Computed values

Formula; Symmetry; Case; Method; Lattice thermal conductivity within one 100 nm grain (a) [W/(m K)]; Lattice thermal conductivity within one 100 nm grain (b) [W/(m K)]; Lattice thermal conductivity within one 100 nm grain (c) [W/(m K)]
NdEr3S6; P21/m; at 600 K; r²SCAN; 1.1; 1.9; 1.4